Computed values

NaAg2Al3O6 (sodium silver aluminum oxide) (space group C2/m) by r²SCAN+D4 (remark: doubtful: the cell and its end members may not have kept one structure) => excess enthalpy over a mechanical mixture of R-3m NaAlO2 and R-3m AgAlO2 35.51 meV atom⁻¹